1. the reaction BHCl2* → BCl2* + H* on Mo(111): rev-vdW-DF2 (remark: further bonds break past the saddle) transition-state B–H bond length for the bond being broken 1.92 Å, magnitude of the imaginary vibrational wavenumber at the saddle point, slab kept rigid 173 1/cm, q_Bader(ads) at the TS -1.01 e, change in forward activation energy on including zero-point energy -0.10 eV
2. BH2Cl* dissociation to BHCl* + H* at the (110) surface of tungsten: rev-vdW-DF2 transition-state B–H bond length for the bond being broken 2.11 Å, magnitude of the imaginary vibrational wavenumber at the saddle point, slab kept rigid 565 1/cm, q_Bader(ads) at the TS -0.95 e, change in forward activation energy on including zero-point energy -0.12 eV